DFT results

1. hydroxylated monoclinic ZrO2(-111), with 4.5 bridging OH per nm², reaction O-H* + Hf(NMe2)4 → O-Hf(NMe2)3* + HNMe2 (Hf(NMe2)4 = tetrakis(dimethylamido)hafnium) at a full inhibitor layer of trimethoxy(propyl)silane (bound by Si(nPr)(OMe)3 + H* → SiC5H13O2* + CH4O; 2.3 per nm²), 1.33 nm² cell: ωB97M-V//r2SCAN+rVV10 (remark: not checked against measurements; from a constrained structure, not a true saddle) apparent activation energy relative to the separated reactants 2.96 eV, activation energy E_a referenced to the adsorbed state 3.70 eV, change in transition-state energy due to the inhibitor (inhibited − uninhibited, most favorable site on each) 5.59 eV
2. Ir(acac)(CO)2 adsorbed on Ir(111) precovered with 7.4 Si per nm², 1.61 nm² cell, acac: acetylacetonate: r2SCAN+rVV10//rev-vdW-DF2 (remark: the same calculation in rev-vdW-DF2 missed its lab check on clean surfaces) adsorbate binding energy (negative = attractive) -2.79 eV, adsorption energy penalty vs. the clean surface (positive = weaker binding) 0.78 eV
3. gaseous Zn(allyl)⁻, singlet, anion of: (allyl)zinc: ωB97X-D3(BJ) Hirshfeld charge q(Zn) -0.33 e, stockholder (Hirshfeld) charge of the coordinated allyl -0.67 e
4. a-SiO₂ (4.1 OH/nm²), reaction O-H* + Ru(tmm)(CO)3 → O-Ru(CO)3(tmm·H)* (Ru(tmm)(CO)3 = tricarbonyl(trimethylenemethane)ruthenium) at a full inhibitor layer of (tert-butyl)(dimethylamino)dimethylsilane (bound by SiMe2(tBu)(NMe2) + H* → SiC6H15* + C2H7N; 2.1 per nm²), less one molecule per cell,, 1.45 nm² supercell: rev-vdW-DF2//r2SCAN+rVV10 (remark: not checked against measurements; from a constrained structure, not a true saddle; one patch of a glass that a learned potential made; the slab has a lower form) apparent activation energy relative to the separated reactants 0.70 eV, activation energy E_a referenced to the adsorbed state 1.25 eV, change in transition-state energy due to the inhibitor (inhibited − uninhibited, most favorable site on each) 0.46 eV
5. bare silicon (100) with p(2×2) dimer buckling, one impact of a neutral 25 eV H atom, incidence: normal, aim offset: 0.1 Å from the highest Si, impact parameters: 0.10 Å (Si, top) and 1.82 Å (Si, 1.4 Å below top), slab: 0 K: r2SCAN molecular dynamics (remark: not checked against measurements; the pseudopotentials make the closest collision's repulsion too low; one trajectory, not a mean) number of the slab's bonds left broken (between the atoms that remain, after relaxing) 0.00
6. amorphous InGaZnO4 (cooled at 270 K/ps), In atom (bonded to 4 O; 3.15 Å from the defect) at an O vacancy holding one H (charge -1; as H on metal; the missing O was bonded to 2 In, 1 Ga and 1 Zn; nearest metals In at 1.9 Å, Ga at 1.9 Å, Zn at 2.0 Å, In at 2.7 Å and Ga at 3.6 Å): r2SCAN (remark: such values missed their lab check, which had only other elements; a learned potential made the glass; it may ionize in a larger cell; metals trap two of the electrons, and in HSE06 such forms are almost never as stable as charge +1) ¹¹⁵In quadrupole coupling C_Q (eQV_zz/h) 121 MHz, electric field gradient asymmetry parameter 0.88
7. ZnO, silver-for-zinc substitution, charge 0, spin 1/2, about C3v symmetry, nucleus: O with 3 Zn at 2.00 Å and 1 Ag at 2.08 Å, 2.08 Å from the atom with the most spin: PBEsol on HSE06 geometries Fermi contact hyperfine coupling a_iso of ¹⁷O -31.9 MHz, ¹⁷O anisotropic HFCC A_aniso (A∥ = A_iso + 2A_aniso) -34.2 MHz, eQV_zz/h at the ¹⁷O nucleus -3.33 MHz, Voronoi atomic spin population ρ 0.223 electrons
8. amorphous In-Zn oxide (In:Zn = 1:1), H atom (neighbours Zn at 1.68 Å (which has 4 O), In at 1.79 Å (4 O); nearest O at 2.44 and 2.51 Å) at interstitial H (charge -1; as H on metal; nearest metals Zn at 1.7 Å, In at 1.8 Å, Zn at 2.7 Å, Zn at 2.8 Å and Zn at 2.8 Å): LAK on r2SCAN geometries (remark: such values missed their lab check, which had only other elements; a learned potential made the glass; usually not the lowest form at this charge) ²H C_Q 0.096 MHz, electric field gradient asymmetry parameter 0.08
9. CO₂ adsorbate on a Sc/Si-terminated ScSi(010) slab (bulk axes c < a < b): optB88-vdW//rev-vdW-DF2 (remark: the same calculation in rev-vdW-DF2 missed its lab check; the program warned about an electronic state) adsorbate binding energy (negative = attractive) -2.41 eV, formation energy (gas-phase references: H₂O, CH₄, H₂) -0.54 eV
10. amorphous In-Ga-Zn-O (In:Ga:Zn = 4:2:3), O atom (bonded to 2 Ga and 1 Zn; 3.84 Å from the defect) at an O vacancy holding two H (charge +2; as one H on metal and a hydroxyl; the missing O was bonded to 2 In and 2 Ga; nearest metals Ga at 1.8 Å, Ga at 2.2 Å, In at 2.4 Å, In at 2.5 Å and Zn at 3.5 Å): HSE06 on r2SCAN geometries (remark: such values missed their lab check; a learned potential made the glass) C_Q (e²qQ/h) of ¹⁷O 4.45 MHz
11. regular O atom near the interface of amorphous SiO2 on β-Ga2O3(-201), 5.8 Å into the amorphous SiO2 from interface 2, total charge +1, reaction: among the atoms of O-H, a step that breaks O-H and forms O-H: r2SCAN + harmonic transition-state theory (remark: one path at one site in one model; a more direct path may be much lower; only H's modes are counted; no tunnelling; not checked against measurements) ratio of forward rate constants for H and D, k_f(H)/k_f(D), at 125 °C 2.8, ratio of forward rate constants for H and D, k_f(H)/k_f(D), at 400 °C 1.9, reverse H/D kinetic isotope effect at 125 °C 3.5, reverse H/D kinetic isotope effect at 400 °C 2.3
12. SiN(CH₃)₂* + H* → Si* + HN(CH₃)₂* on Ni₂Si(100) (δ phase, Ni termination, cell axes b < a < c): optB88-vdW//rev-vdW-DF2 (remark: not checked against measurements; the surface itself rearranges) surface reaction energy ΔE, each adsorbate in its own cell -0.27 eV
13. B2 ScRu [Pm-3m], r2SCAN structure: PBEsol v_F (Fermi-surface average) 6.97 ×10⁵ m/s
14. a-HfSiO₄, reaction Hf-O + H2O → Hf-OH + H-O of one molecule with one Hf-O bond, for one 1.87 Å Hf–O bond selected for low product energy, attacked Hf coordinated by 6 O, leaving O by 2 Hf, Hf–O–Hf angle 149°: r2SCAN on r2SCAN+rVV10 geometries (remark: the same calculation in r2SCAN+rVV10 missed its lab check on reaction energies; a learned potential made the glass; other bonds change too; the search is unsure in glasses with a metal; the molecule splits at another bond first; the attacked bond doesn't fully break) reaction energy ΔE referenced to the isolated molecule and the bare glass, negative if favorable -1.53 eV
15. polar orthorhombic (Pca21) ZrO2 with Pb on 6.25% of the cation sites and compensating vacancies on 3.12% of the O sites, stress-free, one quasi-random Zr30Pb2O62 cell, single domain, axis 1 the long one and 3 along the polarization as counted from fluorite: LDA (remark: not checked against measurements) stiffness coefficient C11 357 GPa, stiffness coefficient C22 330 GPa, stiffness coefficient C33 323 GPa, stiffness coefficient C23 111 GPa, stiffness coefficient C13 108 GPa, stiffness coefficient C12 137 GPa
16. AlN(0001) surface with hydrogen adatoms, reaction Al(CH3)3(g) + H* → Al(CH3)2* + CH4(g) (exchange with a surface group; the molecule's C atom bonds to the surface group's H atom, and the rest of the molecule stays on the surface) at a surface Al atom, 0.75 ML H coverage, 1.00 nm² surface cell: r2SCAN+rVV10 (remark: not checked against measurements; other bonds change too) reaction energy from separated reactants to separated products -1.88 eV, energy of the adsorbed products relative to the separated reactants, before desorption -1.99 eV, desorption energy of the gaseous product 0.11 eV